First-principles data

Zr6RuTe2 [P-62m] by r2SCAN -> elastic constant C33 185.1 GPa, elastic constant C44 72.36 GPa, Poisson's ratio (Hill average) 0.283, longitudinal speed of sound in a polycrystal 5.135 km/s, transverse speed of sound in a polycrystal 2.824 km/s, elastic Debye temperature 336.0 K
TaW3N4 [P-6m2] by PBEsol -> elastic constant C33 753.3 GPa, elastic constant C44 142.4 GPa, Poisson's ratio (Hill average) 0.294, longitudinal speed of sound in a polycrystal 6.330 km/s, transverse speed of sound in a polycrystal 3.418 km/s, elastic Debye temperature 523.7 K
tetragonal MgLi$_{2}$SiSe$_{4}$ [I$\bar{4}$2m, No. 121] by r2SCAN -> elastic constant C33 47.49 GPa, elastic constant C44 20.00 GPa, highest zone-centre vibration of the computed cell 446.5 cm⁻¹, Poisson's ratio (Hill average) 0.308, longitudinal speed of sound in a polycrystal 4.266 km/s, transverse speed of sound in a polycrystal 2.248 km/s
tetragonal Ta$_{3}$In [P4/mmm, No. 123] by r2SCAN -> elastic constant C33 231.3 GPa, elastic constant C44 100.2 GPa, Poisson's ratio (Hill average) 0.290, longitudinal speed of sound in a polycrystal 4.368 km/s, transverse speed of sound in a polycrystal 2.376 km/s, elastic Debye temperature 297.3 K